Computed values

wurtzite GaN with Ca on 8.33% of the cation sites and Hf on 8.33% of the cation sites, (0001) film at -2% biaxial strain, one quasi-random Ga40Ca4Hf4N48 cell, single domain
functional: DFT-PBEsol
remark: not checked against measurements
piezoelectric constant e33: 0.71 C/m²
piezoelectric constant e31: -0.59 C/m²
piezoelectric constant e15: -0.43 C/m²
effective piezoelectric stress coefficient e31,f of a clamped film: -0.84 C/m²

MnP-type NiSi [Pnma], Ga on Ni's site
functional: DFT-r2SCAN
remark: not checked against measurements
lowest principal elastic dipole moment (positive sign: defect expands the lattice): 5.8 eV
middle principal value of the elastic dipole tensor Pij (positive = expands the crystal): 9.7 eV
largest eigenvalue of the defect force-dipole tensor (positive when the defect expands the lattice): 12.3 eV

Co(0001) (clean surface), reaction hexyne → C6H9* + H* (by C-H scission; hexyne = 3-hexyne), 0.84 nm² supercell
functional: r2SCAN+rVV10
remark: not checked against measurements
energy of the adsorbed products relative to the separated reactants, with surface annealing: -2.97 eV

abstraction SnCl4(g) + H(g) → SnCl3(g) + HCl(g)
functional: r2SCAN-D4//ωB97X-D3(BJ)
remark: the same calculation in ωB97M-V missed its lab check on activation energies
activation enthalpy ΔH‡ at 298 K for the doublet pathway from isolated reactants: -3.2 kJ/mol

a-In-Zn-O (cation ratio In:Zn = 1:5), Zn atom (neighbours O at 1.90, 1.91 and 1.93 Å; nearest metal Zn at 3.09 Å; 2.34 Å from the defect) at an O vacancy (charge +2; the missing O was bonded to 4 Zn; nearest metals Zn at 1.9 Å, Zn at 2.3 Å, Zn at 2.3 Å, Zn at 2.6 Å and Zn at 3.1 Å)
functional: LAK ΔSCF on r2SCAN geometries
remark: not checked against measurements; a learned potential made the glass; without the cell's charged background, about 0.2 eV higher per unit of positive charge
EB(Zn 2p) − ⟨EB(Zn 2p, defect-free film)⟩: 0.64 eV

m-HfO2(-111) fluorinated to 18.3 F atoms/nm², one impact of a neutral 50 eV Ar atom, incident along the normal, aimed at a point 0.1 Å from the middle of the widest gap between the top atoms, on a line that passes 1.73 Å from F 1.0 Å above the top and 1.85 Å from F 0.3 Å above the top, slab at 0 K
functional: r2SCAN molecular dynamics
remark: one trajectory, not a mean
kinetic energy of the remaining atoms at the end of the simulation (178 fs): 13.53 eV
end-of-run PE gain (after 178 fs): 17.70 eV
E_diss (damping into the surrounding solid, end of the 178 fs run): 4.97 eV

Cu(111) (clean surface), benzaldehyde adsorbed, 0.88 nm² surface unit cell, gas-phase pressure of 10 Pa
functional: transition-state theory on rev-vdW-DF2//r2SCAN+rVV10
remark: this method missed its lab check on desorption
log10 of the equilibrium fractional coverage of the molecular (non-dissociated) precursor state at 250 °C, ignoring its reactions: -9.3

*SiF3 → *SiF2 + *F over Mo(110)
functional: optB88-vdW//rev-vdW-DF2
remark: not checked against measurements
reaction energy with each species adsorbed separately: 0.28 eV

alpha-quartz SiO2 [P3221, no. 154], interstitial Fe atom, ground-state configuration along the migration path
functional: DFT-HSE06
remark: the supercell may bias an open shell's anisotropy; not checked against measurements
minimum principal component of the elastic dipole tensor, charge state +2, Fermi level at the valence band maximum (positive for expansion): -2.3 eV
middle eigenvalue of the elastic dipole tensor, charge state +2, EF at the valence band maximum (positive for lattice expansion): -0.9 eV
maximum principal elastic dipole, charge +2, EF − E_VBM = 0 (positive for expansion): 4.1 eV

gaseous V(NEtMe)2⁻, quintet, anion of: bis(ethylmethylamido)vanadium
functional: PBE0-D3(BJ)//ωB97X-D3(BJ)
remark: the triplet is spin-contaminated, so the true gap may differ much
triplet–quintet electronic energy gap, E(triplet) − E(quintet): 0.45 eV

vulcanite CuTe [Pmmn, no. 59], r2SCAN-relaxed structure, a < b < c
functional: r2SCAN + Boltzmann transport with a constant mean free path
remark: this method missed its lab check; without dispersion, so weakly bound layers or chains may lie too far apart; the lattice has imaginary phonons at 295 K in one or more functionals; so anisotropic that a polycrystal's value can lie far from the mean; numerically unsure, as it hardly conducts in one direction
ordinary RH at 295 K (H ∥ a, low-field limit, negative if electron-like): -1.31 ×10⁻¹⁰ m³/C
ordinary RH at 295 K (H ∥ b, low-field limit, negative if electron-like): -2.85 ×10⁻¹⁰ m³/C
low-field ordinary Hall coefficient RH at 295 K for B ∥ c: 1.03 ×10⁻¹⁰ m³/C
direction-averaged ordinary low-field Hall coefficient RH at 295 K (negative for electrons): -1.04 ×10⁻¹⁰ m³/C

ZnEt2 adsorbed on a free monolayer of WS2, adsorbed as the whole molecule, 0.72 per square nanometre
functional: rev-vdW-DF2//r2SCAN+rVV10
remark: not checked against measurements
adsorption energy (negative if bound): -0.47 eV

an isolated pair of neutral Li and Bi atoms, lowest electronic state found, relative to the separate atoms
functional: scalar-relativistic r2SCAN
remark: not checked against measurements; lacks spin-orbit coupling, which matters here
interaction energy at a separation of 0.7 Å: 163.5 eV
interaction energy at a separation of 0.8 Å: 103.3 eV
interaction energy at a separation of 0.9 Å: 66.28 eV
interaction energy at a separation of 1 Å: 43.39 eV
interaction energy at a separation of 1.1 Å: 29.03 eV
interaction energy at a separation of 1.2 Å: 19.82 eV

amorphous phase of In-Ga-Zn-O with 4:2:3 cation stoichiometry, Zn atom (bonded to 5 O; to 4 O without the defect; 3.58 Å from the defect) at an O vacancy holding one H (charge +1; as H on metal; the missing O was bonded to 2 In and 1 Ga; nearest metals Ga at 1.6 Å, In at 2.1 Å, In at 2.9 Å, In at 3.1 Å and Ga at 3.2 Å)
functional: DFT-r2SCAN
remark: such values missed their lab check; a learned potential made the glass
⁶⁷Zn quadrupole coupling constant (C_Q): -16.8 MHz
ηQ: 0.43

H-covered AlN(0001), reaction CH3(g) + H* → CH4(g) (abstraction by a radical) at a surface Al atom, H on three top atoms in four, 1.00 nm² cell
functional: transition-state theory on HSE06-D3(BJ)//r2SCAN+rVV10
remark: r2SCAN+rVV10 missed its lab check on barriers
log10 r (r in s⁻¹ per free site), from the gas phase at 1 Torr and 1600 °C: 4.7
log10(k/s⁻¹) from the adsorbed state at 1100 °C: 11.0
log10(k/s⁻¹) from the adsorbed state at 1350 °C: 11.2
log10(k/s⁻¹) from the adsorbed state at 1600 °C: 11.4

unsupported slab model of β-Ga2O3(010) built from 10 cation layers of the C2/m crystal, pristine surface, indexed using lattice parameters 12.2, 3.0 and 5.8 Å
functional: r2SCAN+rVV10
remark: not checked against measurements
⟨d_bond⟩ in cation layer 1 from the surface (both faces averaged): 1.921 Å
⟨d_bond⟩ in cation layer 2 from the surface (both faces averaged): 1.897 Å
⟨d_bond⟩ in cation layer 3 from the surface (both faces averaged): 1.930 Å
⟨d_bond⟩ in cation layer 4 from the surface (both faces averaged): 1.930 Å
⟨d_bond⟩ in cation layer 5 from the surface (both faces averaged): 1.930 Å

aqueous-phase scission by HCl of the Ga–O linkage in the [Ga(OH)3–OSi(OH)3]⁻ cluster representing a silicate of gallium, 3 additional explicit water molecules, 1 M pre-associated etchant, alternative to the lowest pathway found, incoming group binds to the metal first
functional: r2SCAN-D4/SMD//B3LYP-D4
remark: this method missed its lab check; the vibrations don't confirm a saddle; the metal has fewer neighbors than in many solids, so may react far more easily than its film; the metal may hold too few waters; ωB97M-V's barriers on metals are below measured ones; forms with a further bridge, which can be much lower, were left out
activation free energy at 25 °C (largest rise from the reactants or any earlier minimum): 44.7 kJ/mol

H-terminated Si(001)-(2×1) with one subsurface C atom directly below the reaction site, reaction H(g) + H* → H2(g) (abstraction by a radical) at a surface Si atom, 2.36 nm² surface cell
functional: rev-vdW-DF2//r2SCAN+rVV10
remark: not checked against measurements
adsorption energy before reaction (negative if bound): -0.07 eV
overall reaction energy, from separated reactants to separated products: -1.20 eV
reaction energy ΔE, separated reactants → adsorbed products (before desorption): -1.25 eV
energy cost of desorbing the gaseous product from the surface: 0.05 eV

gaseous CrH, name: chromium monohydride
functional: ωB97M-V//ωB97X-D3(BJ)
contribution of chromium 4s atomic orbitals to the molecular orbital that loses an electron on vertical ionization: 55 %
contribution of chromium 3d atomic orbitals to the molecular orbital that loses an electron on vertical ionization: 38 %
contribution of hydrogen 1s atomic orbitals to the molecular orbital that loses an electron on vertical ionization: 4 %
rms radius of the hole orbital for vertical ionization: 1.6 Å

gaseous BCl2(StBu), name: (tert-butanethiolato)dichloroborane
functional: ωB97X-D3(BJ)
zero-point energy EZP: 3.584 eV

electron-induced heterolytic cleavage WH2F2 → WHF2⁺ + H⁻ in the gas phase
functional: PBE0-D3(BJ)//ωB97X-D3(BJ)
remark: not checked against measurements; a ground state's spin is unsure
thermodynamic energy threshold E_thr at 0 K: 10.52 eV

low-density a-InGaZnO4 (ρ = 4.75 g/cm³), O atom (bonded to 3 In; 3.38 Å from the defect) at an O vacancy holding one H (charge +1; as H on metal; the missing O was bonded to 2 In and 1 Ga; nearest metals Ga at 1.8 Å, In at 2.3 Å, In at 2.4 Å, Ga at 3.3 Å and Zn at 3.4 Å)
functional: HSE06 on r2SCAN geometries
remark: such values missed their lab check; a learned potential made the glass
C_Q(¹⁷O): 5.87 MHz

zero-bias MIM junction of FE Hf0.5Zr0.5O2(001) (Pca2_1) with W(110) on both sides, abrupt-interface single-domain slab with 8 cation planes, ordered cation arrangement, film lattice imposed in plane on bcc W, zero of polarization at cubic fluorite, 1/2 H inserted at the top interface per topmost cation, P toward the bottom electrode
functional: PBEsol on r2SCAN+rVV10 geometries
remark: the same calculation in HSE06 missed its lab check
electron injection barrier at the electrode from which the polarization points away: 1.57 eV
n-type SBH (polarization into the interface): 1.63 eV
p-type SBH (polarization away from the interface): 2.48 eV
depth of the valence-band maximum below the electrode Fermi level (P toward the interface): 2.42 eV

AlH(CH3)2F* + IrF5* -> Al(CH3)2F* + IrHF5* on Al/Ir-terminated IrAl (110)
functional: harmonic transition-state theory on RPBE//rev-vdW-DF2
remark: a bond is so stretched that an adsorbate may be little more than its pieces; only an estimate, as no saddle converged
log10 of the forward reaction rate per site in s⁻¹ at unit coverages and 200 °C: 2.9
log10 of the forward reaction rate per site in s⁻¹ at unit coverages and 300 °C: 4.6
log10 of the forward reaction rate per site in s⁻¹ at unit coverages and 400 °C: 5.8